We ran DD-RSH-CAM on a Gd substitutional in cubic C in Fd3̄m (remark: not converged with the cell's size; this method missed its lab check; 4f levels left out) and found that its (2+/+) level relative to the valence band maximum is 0.49 eV, its (2+/+) level's depth below the conduction band minimum is 5.07 eV, its (+/0) level relative to the valence band maximum is 1.33 eV, its (+/0) level's depth below the conduction band minimum is 4.22 eV, its (0/-) level relative to the valence band maximum is 2.47 eV and its (0/-) level's depth below the conduction band minimum is 3.09 eV.
When Er on C's site in 4H-SiC in P63mc (on the 2a site with 4 Si neighbours at a mean 1.89 Å) is calculated with HSE (remark: a charge may not be stable; an unsure finite-size correction; the host's gap may be too narrow; not checked against measurements; 4f levels left out), the (5+/4+) level relative to the valence band maximum is 0.01 eV and the (5+/4+) level's depth below the conduction band minimum is 3.13 eV.
When As at the S position in 3R-MoS₂ (3a site, CN = 3 (Mo), d_avg = 2.40 Å) is calculated with HSE06 + a hydrogenic model with r²SCAN's band mass (remark: not checked against measurements), the (0/-) level relative to the valence band maximum is 0.08 eV and the (0/-) level's depth below the conduction band minimum is 1.25 eV.
When tantalum on the boron site in freestanding monolayer h-BN is calculated with r²SCAN+rVV10 (remark: such values missed their lab check), the (2+/+) level relative to the valence band maximum is -1.79 eV, the position of the +2/+1 defect transition level relative to E_vac is -7.84 eV, the (+/0) level relative to the valence band maximum is 1.95 eV, the position of the +1/0 defect transition level relative to E_vac is -4.09 eV, the (0/-) level relative to the valence band maximum is 4.54 eV and the position of the 0/-1 defect transition level relative to E_vac is -1.50 eV.
We ran r²SCAN with HSE06 band edges on interstitial Al in cubic Sc2O3 in Ia-3 (remark: a lower state may be missing; an unsure finite-size correction; the host's gap may be too narrow; the carriers probably lie mostly on the host's atoms) and found that its (3+/+) level relative to the valence band maximum is 4.47 eV and its (3+/+) level's depth below the conduction band minimum is 1.22 eV.
We ran DD-r²SCAN on a Si–vacancy defect pair (Si(N)–Va(N)) in β-Si₃N₄ (on N bonded to 3 Si at 1.73 Å on average and N bonded to 3 Si at 1.74 Å on average, magnetization 0 μB per cell at charge +2 and 1 μB per cell at charge +1, not the lowest-energy form at charge +1) and found that its (2+/+) level relative to the valence band maximum is 3.33 eV and its (2+/+) level's depth below the conduction band minimum is 3.62 eV.
We ran HSE on P at the O position in orthorhombic ZrO₂ in Pca2₁ (4a site, nearest neighbours 3 Zr + 1 O, d_avg = 2.23 Å) (remark: the host's gap may be too narrow; not checked against measurements) and found that its (3+/+) level relative to the valence band maximum is 2.95 eV, its (3+/+) level's depth below the conduction band minimum is 2.57 eV, its (+/-) level relative to the valence band maximum is 3.31 eV and its (+/-) level's depth below the conduction band minimum is 2.22 eV.
When Ir at the In position in zincblende InP in F4̄3m is calculated with r²SCAN+rVV10 with HSE06 band edges (remark: spin-orbit coupling matters here, and is left out; less sure for a partly filled d or f shell), the (2+/+) level relative to the valence band maximum is 0.33 eV, the (2+/+) level's depth below the conduction band minimum is 1.09 eV, the (+/0) level relative to the valence band maximum is 0.78 eV, the (+/0) level's depth below the conduction band minimum is 0.64 eV, the (0/-) level relative to the valence band maximum is 1.08 eV and the (0/-) level's depth below the conduction band minimum is 0.33 eV.
We ran DD-RSH-CAM on interstitial Na in orthorhombic Si₂CN₄ in Aea2 (remark: a lower state may be missing; the carriers may be the host's own; this method missed its lab check) and found that its (+/0) level relative to the valence band maximum is 5.07 eV and its (+/0) level's depth below the conduction band minimum is 2.40 eV.
When Cr at the Zn position in wurtzite ZnO in P6₃mc is calculated with r²SCAN with HSE06 band edges (remark: less sure for a partly filled d or f shell; the host's gap may be too narrow; this method missed its lab check), the (2+/+) level relative to the valence band maximum is 1.78 eV and the (2+/+) level's depth below the conduction band minimum is 0.76 eV.
When oxygen interstitial (O_i) in amorphous Ga₂O₃ (peroxo species when q = 0, r(O–Ga) = 1.97, 1.98 Å and, for the partner atom, r(O′–Ga) = 1.94, 1.95 Å) is calculated with HSE (remark: a learned potential made the glass; not checked against measurements, and a related check on crystals missed; one site in one model), the (0/2-) level relative to the valence band maximum is 2.00 eV.
We ran r²SCAN+rVV10 with spin–orbit coupling on the vanadium substitutional V_Pt in free-standing ML 1T-PtSe₂ (remark: such values missed their lab check) and found that its (+/0) level relative to the valence band maximum is -0.26 eV, its (+/0) level's depth below the conduction band minimum is 1.65 eV, its position of the +1/0 defect transition level relative to E_vac is -6.01 eV, its (0/-) level relative to the valence band maximum is 0.94 eV, its (0/-) level's depth below the conduction band minimum is 0.45 eV and its position of the 0/-1 defect transition level relative to E_vac is -4.81 eV.
We ran r²SCAN with HSE06 band edges on interstitial B in monoclinic YAl₃N₄ in Cm (alloy with ordered site occupancies) (remark: a charge may not be stable; a lower state may be missing; the host's gap may be too narrow) and found that its (-/2-) level relative to the valence band maximum is 3.69 eV and its (-/2-) level's depth below the conduction band minimum is 0.02 eV.
We ran r²SCAN with HSE06 band edges + a polaron self-interaction correction on Gd at the Si position in α-quartz SiO₂ (remark: a charge may not be stable; the host's gap may be too narrow; the carriers probably lie mostly on the host's atoms; this method missed its lab check; 4f levels left out) and found that its (0/-) level relative to the valence band maximum is 2.60 eV and its (0/-) level's depth below the conduction band minimum is 5.20 eV.
When interstitial Al in α-TeO₂ in P4₁2₁2 is calculated with DD-RSH-CAM (remark: a lower state may be missing; the host's gap may be too wide; this method missed its lab check), the (3+/+) level relative to the valence band maximum is 2.57 eV and the (3+/+) level's depth below the conduction band minimum is 2.36 eV.
We ran HSE on interstitial Cl in rutile MgF2 in P42/mnm (remark: a lower state may be missing; the guest may have taken a host atom's site; the carriers may be the host's own; a charge may not be stable; the host's gap may be too narrow; this method missed its lab check) and found that its (3+/2+) level relative to the valence band maximum is 0.30 eV, its (3+/2+) level's depth below the conduction band minimum is 9.16 eV, its (2+/+) level relative to the valence band maximum is 1.17 eV and its (2+/+) level's depth below the conduction band minimum is 8.30 eV.
We ran HSE06 + a hydrogenic model with r²SCAN's band mass on K at the Ge position in zincblende GeSi in F4̄3m (remark: not converged with the cell's size) and found that its (0/-) level relative to the valence band maximum is 0.03 eV and its (0/-) level's depth below the conduction band minimum is 1.06 eV.
We ran dielectric-dependent range-separated hybrid r²SCAN on Ti on P's site in free-standing monolayer phosphorene (remark: a charge is only barely stable; such values missed their lab check) and found that its (+/0) level relative to the valence band maximum is 0.06 eV, its (+/0) level's depth below the conduction band minimum is 2.09 eV and its position of the +1/0 defect transition level relative to E_vac is -5.70 eV.
We ran HISS on Zn at the Si position in sinoite (Si₂N₂O) (net spin moment: 1 μB for charge -1, 0 μB for charge -2) (remark: this method missed its lab check) and found that its (-/2-) level relative to the valence band maximum is 2.42 eV and its (-/2-) level's depth below the conduction band minimum is 5.01 eV.
We ran r²SCAN+rVV10 on V_S defect in a suspended 1T-PtS₂ monolayer (remark: such values missed their lab check) and found that its (+/0) level relative to the valence band maximum is 0.17 eV, its (+/0) level's depth below the conduction band minimum is 1.90 eV, its position of the +1/0 defect transition level relative to E_vac is -6.51 eV, its (0/-) level relative to the valence band maximum is 1.88 eV, its (0/-) level's depth below the conduction band minimum is 0.19 eV and its position of the 0/-1 defect transition level relative to E_vac is -4.80 eV.
We ran HSE on interstitial As in monoclinic B₄C in Cm (remark: a lower state may be missing; the host's gap may be too narrow; this method missed its lab check) and found that its (-/3-) level relative to the valence band maximum is 3.42 eV and its (-/3-) level's depth below the conduction band minimum is 0.37 eV.
When a Hf–Li defect pair (Hf(In)–Li(Zn)) in monoclinic InGaZnO₄ in P2/m (ordered cation arrangement, most stable geometry at each charge q) is calculated with HSE (remark: the pair may not be bound; not checked against measurements), the (2+/+) level relative to the valence band maximum is 0.11 eV, the pressure coefficient of ε(+2/+1) − E_V is -29 meV/GPa and the pressure coefficient of E_C − ε(+2/+1) is 52 meV/GPa.
When substrate-free 1L 2H-MoTe₂ with one Sn adatom is calculated with rev-vdW-DF2 (remark: such values missed their lab check), the (2+/+) level relative to the valence band maximum is -0.20 eV, the (2+/+) level's depth below the conduction band minimum is 1.31 eV, the position of the +2/+1 defect transition level relative to E_vac is -5.28 eV, the (+/0) level relative to the valence band maximum is 0.44 eV, the (+/0) level's depth below the conduction band minimum is 0.67 eV and the position of the +1/0 defect transition level relative to E_vac is -4.64 eV.
When Re at the Sc position in monoclinic ScAl₇N₈ in Cm (alloy with ordered site occupancies) is calculated with HSE (remark: spin-orbit coupling matters here, and is left out; less sure for a partly filled d or f shell; the host's gap may be too narrow), the (3+/2+) level relative to the valence band maximum is 0.94 eV, the (3+/2+) level's depth below the conduction band minimum is 4.44 eV, the (2+/+) level relative to the valence band maximum is 2.60 eV, the (2+/+) level's depth below the conduction band minimum is 2.77 eV, the (+/0) level relative to the valence band maximum is 3.45 eV and the (+/0) level's depth below the conduction band minimum is 1.92 eV.
When B at the Ge position in argutite (GeO₂) is calculated with HSE (remark: the host's gap may be too narrow; not checked against measurements), the (3+/2+) level relative to the valence band maximum is 0.55 eV and the (3+/2+) level's depth below the conduction band minimum is 3.26 eV.
We ran HSE on P on Se's site in free-standing monolayer 1T-ZrSe2 (remark: depends on the cell's size; one charge is never the lowest in HSE06 (negative U); such values missed their lab check) and found that its (+/0) level relative to the valence band maximum is 0.37 eV, its (+/0) level's depth below the conduction band minimum is 0.84 eV and its position of the +1/0 defect transition level relative to E_vac is -5.81 eV.
We ran dielectric-dependent range-separated hybrid r²SCAN on S-substitutional Si in freestanding ML 1T-HfS₂ (remark: a shallow level, mostly set by the cell's size; depends on the cell's size; one charge is never the lowest in HSE06 (negative U); such values missed their lab check) and found that its (2+/+) level relative to the valence band maximum is 2.03 eV, its (2+/+) level's depth below the conduction band minimum is 1.02 eV and its position of the +2/+1 defect transition level relative to E_vac is -5.46 eV.
We ran HISS on S on Si's site next to interstitial Ni in diamond cubic Si in Fd-3m (net spin 1 μB at charge +1 and 0 μB at charge 0, in a metastable form at charge +1) (remark: it has rearranged away from the named sites; this method missed its lab check) and found that its (+/0) level relative to the valence band maximum is 0.78 eV and its (+/0) level's depth below the conduction band minimum is 0.64 eV.
When interstitial Ni in zinc-blende GaAs in F-43m is calculated with DD-RSH-CAM (remark: a lower state may be missing; spin-orbit coupling matters here, and is left out; less sure for a partly filled d or f shell; this method missed its lab check), the (2+/+) level relative to the valence band maximum is 0.33 eV and the (2+/+) level's depth below the conduction band minimum is 1.24 eV.
When Rh interstitial in a-Al₂O₃ (averaged over cells with only the lowest-energy site of each counted) is calculated with PBEsol on r²SCAN geometries (remark: not checked against measurements; a learned potential made the glass), the (3+/2+) level relative to the valence band maximum is 0.58 eV.
When Ru at the Cd position in zincblende CdS is calculated with DD-RSH-CAM (remark: less sure for a partly filled d or f shell; a charge may not be stable), the (2+/+) level relative to the valence band maximum is 0.89 eV, the (2+/+) level's depth below the conduction band minimum is 1.79 eV, the (+/0) level relative to the valence band maximum is 0.90 eV and the (+/0) level's depth below the conduction band minimum is 1.78 eV.
When Br at the O position in anatase TiO₂ in I4₁/amd is calculated with r²SCAN with HSE06 band edges (remark: an unsure finite-size correction; the host's gap is unsure; this method missed its lab check), the (7+/5+) level relative to the valence band maximum is 0.89 eV and the (7+/5+) level's depth below the conduction band minimum is 2.74 eV.